When HfTiCSb (space group P63mc) is calculated with r2SCAN meta-GGA, the DOS(EF) (with SOC) is 0.55 per eV per atom.